Computed values

[r2SCAN] Sc3Zn4Al2 (C2/m), (010) surface, 6.5 Å film: vacuum work function = 4.14 eV
[HSE06] InAl4P3Sb2 (#160), substitutional Cd on the In site, sublattice concentration 1/4: substitutional energy = 0.71 eV
[MACE-MPA-0 (machine-learned potential)] AlGaPAs (I-4m2): cell volume per atom = 17.6 Å^3/atom
[PBEsol] V2W2CN3 (#42), neutral N-site vacancy (next to 4 V and 2 W), 24 atoms per supercell, pure elements as reference: ΔE_f = 3.80 eV
[HSE06] Sc4O5 (#87) (remark: doubtful: it includes the strain energy of another functional's geometry): ΔH_f = -3.32 eV/atom
[PBEsol] Ga2AsSb (Pmn21), (100) surface, 10.4 Å film: conduction band minimum below the vacuum level = 4.14 eV
[r2SCAN+D3(BJ)] K2CaSnO4 (#10), neutral K on the Ca site, 32 atoms per supercell, pure elements as reference: ΔE_f = 5.98 eV
[SevenNet-l3i5 (machine-learned potential)] In5N2P3 (#8): Debye temperature from elastic wave velocities = 277.0 K
[PBEsol] Au2In2Bi (#36), (100) slab, thickness t = 6.4 Å: vacuum work function = 4.21 eV
[HSE06] Fr2Zn2Te3 (#2): theoretical largest gap near E_F = 1.360 eV, theoretical energy of the lowest unoccupied state relative to the highest occupied state = 1.360 eV
[r2SCAN] NaZr2TiF11 (C2/m), Cl substituting for F (site 1 of 5), 1 in 22: total magnetization of the cell = 4 μB, maximum spin magnetic moment on a single atom = 1.425 μB
[PBEsol+DMFT] CoO8Cl2 (#148), 2D slab, layer count 2: largest long-lived d-shell local moment in the paramagnetic state = 2.863 μB, maximum instantaneous local moment of a d shell = 2.889 μB
[PBEsol] Ba2ZnCdO2S2 (Cm): cell volume per atom = 22.1 Å^3/atom
[PET-OMat-S (machine-learned potential)] Au3Sn2 (#43): G_VRH = 12.31 GPa, Hill-averaged Young's modulus = 35.16 GPa, Poisson's ratio (Hill) = 0.428, aggregate compressional wave velocity V_P = 2.776 km/s, polycrystalline shear wave velocity = 0.986 km/s, Debye temperature from elastic wave velocities = 119.6 K
[vdW-DF-C09] La5CoSn (P4/mmm), Ni substituting for Co, 1 in 4 (remark: doubtful: it includes the strain energy of another functional's geometry): substitutional energy = -0.23 eV
[HSE06+D3(BJ)] HfTiS4 (#11), neutral S-site vacancy (next to 2 Hf and 1 Ti), 36 atoms per supercell, pure elements as reference (remark: doubtful: it includes the strain energy of another functional's geometry): ΔE_f = 3.52 eV
[r2SCAN] Mn3TeO8 (#12) (remark: not the ground state): density of electronic states g(E) within roughly 0.4 eV on either side of the Fermi level = 0.168 states/eV per atom, degree of spin polarisation around E_F = 97.17 %, maximum spin magnetic moment on a single atom = 3.323 μB
[r2SCAN] Hf3ZrIn3 (P63/m), (0001) surface, 10.0 Å film: surface energy per unit area = 1.33 J m-2
[r2SCAN] Ti7VSi8 (#47), substitutional Ta on the Ti site (site 5 of 5), sublattice concentration 1/14: substitutional energy = 0.71 eV
[HSE06] Ti5MoMn6 (#71): theoretical bandgap energy = 0.00 eV
[LDA] Cu2MoSe4 (I-42m), sheet, 3 layers: effective mass of electrons = 0.86 mₑ
[r2SCAN] V2Ni3 (Cmcm), (100) surface, 12.6 Å film: surface energy per unit area = 2.75 J m-2
[HSE06] GaAl2P2Sb (#8), (010) slab, thickness t = 4.0 Å: theoretical E_g (direct) = 2.600 eV
[AM05] Zn2Si (#225): density of electronic states g(E) within roughly 0.4 eV on either side of the Fermi level = 0.266 states/eV per atom